compound, symmetry, case, functional, remark, electron band mass [mₑ]
GaAlP2, P-4m2, "+2% biaxial strain in the (001) plane, other dimensions held", r2SCAN, -, 0.29
tetragonal ordered AlAs0.5P0.5, P-4m2, -, WC, -, 0.28
cubic ordered Mg0.75Zn0.25O, Pm-3m, -1% biaxial strain in the (001) plane, LDA (VWN), -, 0.28
BInN2, I-42d, -, r2SCAN, -, 0.32
monoclinic NaLi2Y3S6, C2/m, -, PBEsol, doubtful, 0.47
Rb2Te, Fm-3m, on the lattice of Rb2Se, rSCAN, -, 0.30
trigonal BeZnSeTe, P3m1, -, PBE, -, 0.16
tetragonal GaB2N2P, I-4m2, -, LDA, -, 0.40
B1 LiCl, -, -, r2SCAN, -, 0.48
trigonal ZnSiN2, P3m1, -, PBEsol, -, 0.24
tetragonal SnSi5, I-4m2, "+3% biaxial strain in the (001) plane, other dimensions held", PBEsol, doubtful: the gap is so narrow that the bands may be inverted, 0.29
half-Heusler TiCoSb, F-43m, -, LDA, -, 2.12